Simulation summary

β-Si3N4(0001) with surface densities of 6.0 nm⁻² for NH2 and 6.0 nm⁻² for NH, band of the rock of NH2 bonded to Si (mixed with the motion of the slab's own bonds; one mode per cell) at the reacting site before the step N-Hf(NH2)(NMe2)2* + NH3 → N-Hf(NH2)2(NMe2)* + HNMe2 (earlier: Hf(NMe2)4 binds at N-H and loses NMe2 as HNMe2, then NH3 replaces the grafted group's NMe2 with NH2, releasing HNMe2), A_cell = 1.5 nm² by r2SCAN+rVV10 -> weight of the assigned motion in the band 57 %
Mo [Im-3m], cleavage through a sheet of Ti on Mo sites in the (100) plane, 2.52 Ti per nm² or 1 per 4 primitive cells of the plane, neutral cell, cut between atomic planes 1.58 Å apart by RPBE on rescaled r2SCAN geometries (remark: not checked against measurements; may be of another magnetic state) -> change in rigid work of separation per Ti atom relative to the pure crystal -0.28 eV, rigid-block cohesive strength estimated at the separation of maximum traction in r2SCAN 37.2 GPa, peak traction change Δσ_max/σ_max,0 relative to the pure crystal (estimated at the r²SCAN peak opening) 0.2 %
hydroxylated monoclinic HfO2(-111), with 2.3 terminal OH and 2.3 bridging OH per nm², reaction OH* + tBuOH → OtBu* + H2O (surface group's replacement), lateral cell size 1.31 nm² by HSE06-D3(BJ)//r2SCAN+rVV10 (remark: not checked against measurements) -> initial-state adsorption energy ΔE_ads (negative if energetically favourable) -1.45 eV, final-state energy with the by-product desorbed, referenced to the isolated reactants -0.19 eV, energy of the separated products relative to the separated reactants for the best site identified -0.33 eV, ΔE_rxn from separated reactants to products still adsorbed on the surface -1.02 eV, energy of desorption of the volatile reaction product 0.84 eV
H-terminated Si(110) (one H per surface Si atom), etch step (*Si)(*SiH)2Si• + F2(g) → (*Si)(*SiH)2SiF + F(g) (the dangling bond taking F from F2), 1.25 nm² slab model by HSE06-D3(BJ)//r2SCAN+rVV10 (remark: not checked against measurements; other bonds change too) -> ΣE(isolated products) − ΣE(isolated reactants) -4.15 eV, E(adsorbed products) − E(separated reactants) -7.62 eV, E_des of the gaseous product 3.47 eV
NiCl2(ads) on (Al,Ni)-terminated NiAl(110) with H preadsorbed at 12.8 nm⁻², lateral cell area: 0.94 nm² by rev-vdW-DF2 (remark: this method missed its lab check on clean surfaces; the layer rearranges into a higher form than its reference, and a lower one may exist) -> Ead (negative = bound) -3.06 eV, E_ads − E_ads(clean surface), positive if weaker 0.03 eV
hydroxylated (111) surface of bixbyite-type In2O3, bearing 3.4 bridging OH groups per square nanometre, reaction OH* + phenol → OPh* + H2O (surface group's replacement), lateral cell area of 1.78 nm² by rev-vdW-DF2//r2SCAN+rVV10 (remark: not checked against measurements) -> binding energy before reaction (negative if bound) -1.24 eV, ΔE_rxn from the separated reactants to the separated products, at the most favourable site found -0.51 eV
titanium nitride (TiN) [Fm-3m], close-packed B-type step (triangular microfacet) on the Ti-terminated (111) surface, step one layer high on the unreconstructed (332) vicinal surface (terrace width 13.8 Å), edge termination lowest in PBEsol energy at midway μ, least-coordinated atom Ti, 3-fold, N-rich by 0.67 atoms per period relative to bulk and terrace stoichiometry by GGA-PBEsol (remark: such dipoles came out smaller than the few measured ones) -> step dipole moment per repeat unit (positive when it reduces the work function) 0.419 D
initially bare diamond(100), with symmetric dimers (2×1), after adsorbing 11.9 HF per nm², reaction HF(g) → HF(surface, split or whole), A = 1.01 nm² per surface cell by r2SCAN+rVV10 (remark: this method missed its lab check on metals; r2SCAN+rVV10's magnetism here may be an artefact) -> mean reaction energy between zero coverage and this coverage -2.32 eV, average reaction energy from 7.9 per nm² to this coverage -0.39 eV
surface reaction SiH2I2* → SiHI2* + H* over PtSi(011), Si-terminated, axes b < a < c, with a preadsorbed Pt density of 17.7 per nm², lateral cell area: 1.58 nm² by harmonic transition-state theory on r2SCAN+rVV10//rev-vdW-DF2 (remark: the same calculation in rev-vdW-DF2 missed its lab check on clean surfaces' barriers; a pose with a barely broken bond is lower; an adsorbed state may be short-lived; the saddle is mainly another motion than the bond's breaking) -> log10 of the reverse rate coefficient in s⁻¹ per surface site at 300 °C, for unit coverages of the reacting species 1.2
the reaction Si2H6* → SiH3SiH2* + H* on Rh(111) precovered with 11.9 F per nm², 1.01 nm² cell by harmonic transition-state theory on r2SCAN+rVV10//rev-vdW-DF2 (remark: the same calculation in rev-vdW-DF2 missed its lab check on clean surfaces' barriers; an adsorbed state may be short-lived; it may split as it lands; the saddle has no imaginary mode on a rigid slab; the slab's lower magnetic state isn't used; may be too fast, as any rise to the separated fragments isn't counted; a reactant or product has no intact minimum) -> log10 kf(200 °C) in s⁻¹ 11.4, log10 kf(300 °C) in s⁻¹ 11.6, log10 kf(400 °C) in s⁻¹ 11.8
InGaZnO4 (R3m) containing 1.4×10²¹ cm⁻³ of Re_Ga defects (11.1% of Ga sites), Ga and Zn ordered into separate layers, periodic C1h impurity centers in the neutral charge state, lattice vectors from r2SCAN before doping, SOC off by LAK on r2SCAN geometries (remark: not checked against measurements; another form is close in energy, and other methods may prefer it) -> CB velocity ratio (doped/undoped, corrected for zone folding, at the EF expected for 1 e⁻ per dopant) 0.96, conduction-band unfolding weight at the nominal Fermi energy for one electron per impurity 94 %, Re-projected weight of the conduction band at the EF expected for one electron per dopant 3.7 %, percentage contribution of the replaced atom to the undoped conduction band, at the level it would fill to if each dopant gave one electron 1.9 %
amorphous In-Ga-Zn oxide (In:Ga:Zn = 3:2:1), O atom (bonded to 2 In and 1 Ga; 3.69 Å from the defect) at an O vacancy with one H 2.4 Å away (charge -1; as H on metal; the missing O was bonded to 1 In, 1 Ga and 2 Zn; the metals nearest to the vacant site are In at 1.7 Å, In at 1.9 Å, Ga at 2.5 Å, In at 2.5 Å and In at 3.4 Å) by r²SCAN (remark: not checked against measurements; a learned potential made the glass; it may ionize in a larger cell; metals trap two of the electrons, and in HSE06 such forms are almost never as stable as charge +1; without the cell's charged background, about 0.2 eV higher per unit of positive charge; with the core hole its sign may differ) -> initial-state contribution to the O 1s binding energy shift from the average over O atoms in the defect-free film 0.12 eV, O 1s binding energy shift in the initial-state approximation, relative to the same atom without the defect -0.04 eV
hydroxylated α-cristobalite SiO2(101) (single silanols, 4.9 OH/nm²), band of the Si-O stretch of OH bonded to Si (mixed with the bend of OH bonded to Si; motion of the slab's own bonds; the lower in wavenumber of 2 such; one mode per cell) at the reacting site after the step O-SiMe3* + SiH2Cl2 → O-SiH2Cl* + SiMe3Cl (earlier: SiMe3(NMe2) binds at O-H and loses NMe2 as HNMe2), A_cell = 1.6 nm² by GGA-PBEsol (remark: such values missed their lab check in r2SCAN+rVV10; the product may have lower forms) -> harmonic frequency ω 884 cm^-1
vitreous Zn2SiO4, reaction Si-O + HCl → Si-Cl + H-O of one molecule with one Si-O bond, for cleavage of an individual 1.61 Å Si–O bond chosen for a low-lying transition state, target Si bearing 4 O, departing O shared by 1 Si and 2 Zn at 100° and 163° to that bond by PBE0-D3(BJ) on r2SCAN+rVV10 geometries (remark: a learned potential made the glass) -> calculated Eg (Γ point, unreacted cell without the molecule) 4.85 eV
3C-SiC [F-43m], Ag on Si's site, net spin 2 μB at charge +1 and 3 μB at charge 0 by r²SCAN (remark: the carrier changes its orbital on the way; from an extrapolated curve; such barriers missed their lab check, and real ones can be far lower) -> classical activation energy for hole capture at charge 0, from the CC diagram 0.00 eV
amorphous Ga-Zn oxide (Ga:Zn = 1:1), O atom (of a hydroxyl; neighbours Zn at 1.96 Å (which has 4 O), Zn at 2.01 Å (4 O), Zn at 2.09 Å (4 O); H at 0.974 Å; 0.97 Å from the defect) at an O vacancy holding two H (charge +2; as one H on metal and a hydroxyl; the missing O was bonded to 2 Ga and 1 Zn; nearest metals Ga at 1.8 Å, Zn at 2.2 Å, Ga at 2.9 Å, Zn at 3.1 Å and Ga at 3.2 Å) by r²SCAN (remark: such values missed their lab check; a learned potential made the glass; the sign means little, as η is near 1) -> ¹⁷O quadrupole coupling constant (C_Q) -5.55 MHz, EFG asymmetry parameter η 0.96